First-principles data

amorphous Mg0.6Al0.4O1.2 on GaN by dielectric-dependent PBE0 (remark: a learned potential made the glass) → calculated band gap of the dielectric 6.40 eV
Fm-3m Rh(100) on P4/nmm BaZrN2(001) by r2SCAN+rVV10 with HSE06 band edges (remark: this method failed a lab check: a barrier's change between two metals on one substrate) → Schottky barrier height for electrons 0.906 eV, Schottky barrier height for holes 1.08 eV
Au(111)/CaMg2As2(0001) interface by r2SCAN+rVV10 (remark: this method failed a lab check: work of separation) → work of separation 1.39 J m⁻²
ThOSe(001)/WSe2(0001) heterostructure by r2SCAN+rVV10 with HSE06 band edges → band offset VBM(ThOSe) − VBM(WSe2) -1.09 eV, band offset CBM(ThOSe) − CBM(WSe2) -1.20 eV